Calculated properties

## ZrW2Cr3N6 (space group P312)
PBEsol results
net magnetic moment: 0.11 μB per atom

## Co2Pd2Ni3 (space group Imm2), (110) surface, film 10.4 angstroms in thickness
r²SCAN results
net magnetic moment: 0.99 μB per atom

## FeNiB2 (space group P21/m), (010) surface, 7.5 Å film
r²SCAN results
net magnetic moment: 0.36 μB per atom

## Fe5Co6Al (space group C2/m)
PBEsol results
net magnetic moment: 1.92 μB per atom